r2SCAN predicts that LiLa2O6As in C2 has a magnetic moment of 0.0 Bohr magnetons per atom.

r2SCAN gives CoRh3C in Pm-3m a magnetic moment of 0.0 Bohr magnetons per atom.

r2SCAN gives IrSc2Ge2 in C2/m a magnetic moment of 0.0 Bohr magnetons per atom.

r2SCAN+U gives V2Li3O5 in P-1 a magnetic moment of 0.0 Bohr magnetons per atom.

r2SCAN+rVV10 gives rocksalt magnesium selenide in Fm-3m a magnetic moment of 0.0 Bohr magnetons per atom.

PBE gives BiPd6Gd in Fm-3m a magnetic moment of 0.9 Bohr magnetons per atom.

r2SCAN predicts that Li2Rh5Zn2Ga in R-3m has a magnetic moment of 0.0 Bohr magnetons per atom.

r2SCAN+D4 predicts that As4Te2S3 in P21/m has a magnetic moment of 0.0 Bohr magnetons per atom.

PBE gives Er2MgGe2 in P4/mbm (remark: 4f moments left out) a magnetic moment of 0.0 Bohr magnetons per atom.

r2SCANh gives hexagonal beryllium nitride a magnetic moment of 0.0 Bohr magnetons per atom.

r2SCAN predicts that Lu2Ge2O7 in C2/m has a magnetic moment of 0.0 Bohr magnetons per atom.

r2SCAN+rVV10 gives LaK2Br5 in Pnma a magnetic moment of 0.0 Bohr magnetons per atom.

PBEsol gives BeNi4KAs2 in P4/mmm a magnetic moment of 0.0 Bohr magnetons per atom.

r2SCAN predicts that LuAuAl in Pnma has a magnetic moment of 0.0 Bohr magnetons per atom.

r2SCAN predicts that LiB2N2 in C2/m has a magnetic moment of 0.0 Bohr magnetons per atom.

PBE predicts that NaSrYI6 in P-31c has a magnetic moment of 0.0 Bohr magnetons per atom.

r2SCAN predicts that Ga4Ni3Co7 in R3 has a magnetic moment of 0.7 Bohr magnetons per atom.

r2SCAN gives KCaI3 in Cmcm a magnetic moment of 0.0 Bohr magnetons per atom.

r2SCAN gives GaMnFe2 in Cmcm a magnetic moment of 2.0 Bohr magnetons per atom.

r2SCAN+U gives CoAg3Cl8 in R-3 a magnetic moment of 0.5 Bohr magnetons per atom.

r2SCAN+rVV10 predicts that WO2Cl2 in Pnma has a magnetic moment of 0.0 Bohr magnetons per atom.

r2SCAN gives In2PdCa in Cmcm a magnetic moment of 0.0 Bohr magnetons per atom.

r2SCAN+rVV10 predicts that Tc2BaAs2 in I4/mmm (remark: the magnetic order is undecided) has a magnetic moment of 0.3 Bohr magnetons per atom.

r2SCAN gives NiZnCsF6 in Imma a magnetic moment of 0.0 Bohr magnetons per atom.